Q: What does r2SCAN+rVV10 give for a gain peak (mostly the O-H stretch of weakly hydrogen-bonded OH bonded to Si) in the infrared difference spectrum (after less before, reacting groups only, field normal to the surface, 20 cm-1 line width) of the step Zn-O-H* + Hf(NMe2)4 → Zn-O-Hf(NMe2)3* + HNMe2 (earlier: ZnMe2 binds at O-H and loses Me as CH4, then H2O replaces the grafted group's Me with OH, releasing CH4) on (101)-oriented alpha-cristobalite SiO2 with 4.9 Q3 Si-OH surface sites per nm² (simulation cell of 1.6 nm²) (remark: not checked against measurements; the product may have lower forms)?
A: The infrared intensity gained (per cell, as that of one line of the same height) is 19 km/mol.

Task: estimate the HSE06 result for a substitutional W impurity at the Hf site in HfO2 (hafnia) in No. 29 (spin state with total moment 2 μB for defect charge 0 and 3 μB for defect charge -1) (remark: such values missed their lab check).
Answer: emission width at 0 K (hole capture at charge -1) 0.48 eV

Task: estimate the HSE06 result for a Sb-vacancy complex in Si (silicon) (charge-state-specific ground-state geometry) (remark: the spin is unsure).
Answer: transition level above the valence band top at a hydrostatic volume change of -1.5% (+1/0) 0.187 eV, transition level above the valence band top at a hydrostatic volume change of +1.5% (+1/0) 0.231 eV, transition level above the valence band top at +2% biaxial strain in the (001) plane in the most favourable orientation (+1/0) 0.091 eV, transition level above the valence band top at -1% strain under uniaxial stress along [110] in the most favourable orientation (+1/0) 0.099 eV and transition level above the valence band top at +1% strain under uniaxial stress along [110] in the most favourable orientation (+1/0) 0.194 eV

Task: estimate the HSE06 result for As on Si's site next to interstitial N in 4H-SiC in P63mc (in its lowest form at each charge) (remark: not checked against measurements).
Answer: lowest principal value of the elastic dipole (positive if it expands the crystal) (charge +1, Fermi level at the valence band top) 9.4 eV, middle principal value of the elastic dipole (positive if it expands the crystal) (charge +1, Fermi level at the valence band top) 12.3 eV and highest principal value of the elastic dipole (positive if it expands the crystal) (charge +1, Fermi level at the valence band top) 35.3 eV

Q: What does HSE06 give for a defect pair of a substitutional W impurity at the In site and interstitial F in InGaZnO4 (IGZO) in No. 10 (Ga and Zn ordered in rows, charge +1, spin 1/2, on the In site with 6 O at a mean 2.19 Å, about Cs symmetry, nucleus: W with 6 O at 1.74 to 2.08 Å, part of the defect and with the most spin) (remark: transition-metal guests' couplings missed their lab check; sensitive to the k-mesh; the orbital term is left out, and may be large; the isotropic part lacks core polarization; in a test radical the isotropic part was over 25% off the all-electron value)?
A: The axial ¹⁸³W hyperfine coupling b (A∥ = a + 2b) is -34.1 MHz.

Q: What does CCSD(T)//ωB97X-D3(BJ) give for the gas-phase ligand-exchange reaction Ti(CH3)Cl3 + SiH(CH3)3 → TiHCl3 + Si(CH3)4 (remark: not checked against measurements)?
A: The reaction enthalpy at 298 K is 15.8 kJ/mol.

Q: What does rev-vdW-DF2 give for SiH2Cl2* dissociation into SiHCl2* and H* on Si-terminated NiSi2(111) with 8.7 preadsorbed Cl atoms per nm² (A = 1.15 nm²) (remark: this method missed its lab check on clean surfaces' barriers; the surface itself rearranges; it binds differently on the clean surface)?
A: The energy of the transition state less that on the clean surface, both relative to the gas is 1.53 eV.

Task: estimate the r2SCAN+rVV10 result for initially clean GaAs(110) after adsorption of 26.6 O atoms per nm² (cell area 1.35 nm²) (remark: a rebuilt layer, which a real surface needn't reach).
Answer: mean Bader charge before the modification (surface Ga bonded to 1 O of the added atoms) 0.73 e, mean Bader charge after the modification (surface Ga bonded to 1 O of the added atoms) 1.03 e, mean length of the intact back bonds to As before the modification (surface Ga bonded to 1 O of the added atoms) 2.458 Å and mean length of the intact back bonds to As after the modification (surface Ga bonded to 1 O of the added atoms) 2.471 Å

Task: estimate the PBEsol ΔSCF on r2SCAN+rVV10 geometries result for a surface Ta atom (bonded to 3 N, and to 2 Cl of the adsorbate; level with the adsorbate-free surface's top heavy atom) beside reacted MoO2Cl2 (split into ClMo (on Ta), 2 × O (on Ta) and Cl (on Ta)) on bare θ-TaN(0001), ending in Ta (coverage 1.12 per nm²) (remark: its lab check passed, but had no case like this; the surface is metastable, as it has a lower form; other products may be lower).
Answer: core-level Ta 4f7/2 binding-energy shift (relative to the substrate's own line) -0.30 eV

Task: estimate the PBEsol ΔSCF on r2SCAN+rVV10 geometries result for an O atom (bonded to 3 Pt of the surface) of reacted O3 (split into O2 (on Pt) and O (on Pt)) on bare Pt(111) (coverage 0.94 per nm²) (remark: other products may be lower).
Answer: core-level O 1s binding energy (from the Fermi level, calibrated to one measured line) 530.26 eV

Task: estimate the r2SCAN+rVV10//rev-vdW-DF2 result for the conversion of adsorbed Al(CH3)3Cl and adsorbed NiCl into adsorbed Al(CH3)2Cl and adsorbed Ni(CH3)Cl on Al-terminated Ni2Al3(10-11) (remark: this method puts whole depositions too far uphill).
Answer: reaction energy (each species adsorbed separately) -0.54 eV

Q: What does harmonic transition-state theory on r2SCAN+rVV10//rev-vdW-DF2 give for the reaction Mo(PhMe)2* + O* → Mo(PhMe)* + cyclo[C(CH3)(O)CHCHCHCHCH]* on Mo(110) (remark: the same calculation in rev-vdW-DF2 missed its lab check on barriers; an adsorbate's ring lies on the surface, and has nearly left its metal; the path may rise further; only an estimate, as no saddle converged)?
A: The log10 of the backward rate constant in s⁻¹ (300 °C, per site at unit coverages) is -12.2.